Simulation summary

formula  theory  remark  result
a-AsSbTe (atomic ratio As:Sb:Te = 6:8:86)  r2SCAN+rVV10  a learned potential made the glass; this method failed its lab check; its conductivities tend to be low  thermal conductivity (Allen-Feldman, 100 K) 0.137 W/m·K; thermal conductivity (Allen-Feldman, 150 K) 0.142 W/m·K; thermal conductivity (Allen-Feldman, 200 K) 0.143 W/m·K; thermal conductivity (Allen-Feldman, 250 K) 0.144 W/m·K; thermal conductivity (Allen-Feldman, 400 K) 0.145 W/m·K; thermal conductivity (Allen-Feldman, 500 K) 0.145 W/m·K
a-In–Zn–Sn–O (26 at.% In, 8.9 at.% Zn, 5.7 at.% Sn and 59.3 at.% O)  r2SCAN+rVV10  a learned potential made the glass; this method failed its lab check; its conductivities tend to be low  thermal conductivity (Allen-Feldman, 600 K) 0.890 W/m·K
a-In–Mg–O (35.1 at.% In, 6.2 at.% Mg and 58.8 at.% O)  r2SCAN+rVV10  a learned potential made the glass; this method failed its lab check; its conductivities tend to be low  thermal conductivity (Allen-Feldman, 100 K) 0.421 W/m·K; thermal conductivity (Allen-Feldman, 150 K) 0.558 W/m·K; thermal conductivity (Allen-Feldman, 200 K) 0.655 W/m·K; thermal conductivity (Allen-Feldman, 250 K) 0.721 W/m·K; thermal conductivity (Allen-Feldman, 400 K) 0.821 W/m·K; thermal conductivity (Allen-Feldman, 500 K) 0.850 W/m·K
a-GeSbS (atomic ratio Ge:Sb:S = 22:36:42)  r2SCAN+rVV10  a learned potential made the glass; this method failed its lab check; its conductivities tend to be low  thermal conductivity (Allen-Feldman, 600 K) 0.177 W/m·K
amorphous Ta80Ti13Si7 oxide  r2SCAN+rVV10  a learned potential made the glass; this method failed its lab check; its conductivities tend to be low  thermal conductivity (Allen-Feldman, 600 K) 0.800 W/m·K
a-Zn–Ge–In–O (30.2 at.% Zn, 8.4 at.% Ge, 5.8 at.% In and 55.7 at.% O)  r2SCAN+rVV10  a learned potential made the glass; this method failed its lab check; its conductivities tend to be low  thermal conductivity (Allen-Feldman, 100 K) 0.433 W/m·K; thermal conductivity (Allen-Feldman, 150 K) 0.545 W/m·K; thermal conductivity (Allen-Feldman, 200 K) 0.618 W/m·K; thermal conductivity (Allen-Feldman, 250 K) 0.667 W/m·K; thermal conductivity (Allen-Feldman, 400 K) 0.742 W/m·K; thermal conductivity (Allen-Feldman, 500 K) 0.764 W/m·K
a-In–Sn–Zn–O (14.9 at.% In, 14.1 at.% Sn, 10.2 at.% Zn and 60.8 at.% O)  r2SCAN+rVV10  a learned potential made the glass; this method failed its lab check; its conductivities tend to be low  thermal conductivity (Allen-Feldman, 100 K) 0.442 W/m·K; thermal conductivity (Allen-Feldman, 150 K) 0.582 W/m·K; thermal conductivity (Allen-Feldman, 200 K) 0.679 W/m·K; thermal conductivity (Allen-Feldman, 250 K) 0.745 W/m·K; thermal conductivity (Allen-Feldman, 400 K) 0.848 W/m·K; thermal conductivity (Allen-Feldman, 500 K) 0.878 W/m·K
a-Zr–La–O (21.4 at.% Zr, 14.3 at.% La and 64.3 at.% O)  r2SCAN+rVV10  a learned potential made the glass; this method failed its lab check; its conductivities tend to be low  thermal conductivity (Allen-Feldman, 600 K) 0.954 W/m·K
a-C:H (70 at.% C and 30 at.% H, density 1.951 g/cm³)  r2SCAN+rVV10  a learned potential made the glass; this method failed its lab check; its conductivities tend to be low  thermal conductivity (Allen-Feldman, 600 K) 1.93 W/m·K
a-Hf–Ta–Zr–O (24.6 at.% Hf, 5.5 at.% Ta, 2.3 at.% Zr and 67.6 at.% O)  r2SCAN+rVV10  a learned potential made the glass; this method failed its lab check; its conductivities tend to be low  thermal conductivity (Allen-Feldman, 100 K) 0.420 W/m·K; thermal conductivity (Allen-Feldman, 150 K) 0.580 W/m·K; thermal conductivity (Allen-Feldman, 200 K) 0.703 W/m·K; thermal conductivity (Allen-Feldman, 250 K) 0.793 W/m·K; thermal conductivity (Allen-Feldman, 400 K) 0.941 W/m·K; thermal conductivity (Allen-Feldman, 500 K) 0.988 W/m·K
amorphous In70Ge30 oxide  r2SCAN+rVV10  a learned potential made the glass; this method failed its lab check; its conductivities tend to be low  thermal conductivity (Allen-Feldman, 600 K) 0.804 W/m·K
amorphous Zn75Sn20In5 oxide  r2SCAN+rVV10  a learned potential made the glass; this method failed its lab check; its conductivities tend to be low  thermal conductivity (Allen-Feldman, 600 K) 0.864 W/m·K